r2SCAN meta-GGA run on Mg3Sc2UN6 (C2/m) finished: volume = 12 Å³/atom
r2SCAN+U run on LiMnAlO4 (Imma) finished: volume = 9 Å³/atom
r2SCAN meta-GGA run on InPt3Mg2 (P-3m1) finished: volume = 16 Å³/atom
r2SCAN meta-GGA run on BaYF5 (C2/c) finished: volume = 15 Å³/atom
r2SCAN meta-GGA run on In2Ru2Y5 (Cmce) finished: volume = 26 Å³/atom
r2SCAN meta-GGA run on BiLiB2O5 (C2/c) finished: volume = 12 Å³/atom
r2SCAN meta-GGA run on ZnFe2Sc8 (Imm2) finished: volume = 21 Å³/atom
r2SCAN+rVV10 run on LiK2AsI6 (R-3) finished: volume = 37 Å³/atom